L12 Ag3Au [Pm-3m]
functional: PET-OMAD-S (machine-learned potential)
bulk modulus: 123 GPa

D022 VAl3 [I4/mmm], +1% biaxial strain in the (001) plane
functional: PW91
mean Fermi velocity: 2.093 10⁵ m/s
energy relative to the unstrained cell: 2.993 meV/atom
mean in-plane stress, positive in tension: 2.928 GPa